Sr3ZnCoO6 (C2/c), at 300 K / r²SCAN+U / frequency below which heat is carried (50%): 64 cm-1 / frequency below which heat is carried (90%): 177 cm-1
rock-salt YN (Fm-3m), at 300 K / DFT-r2SCAN / frequency below which heat is carried (50%): 112 cm-1 / frequency below which heat is carried (90%): 295 cm-1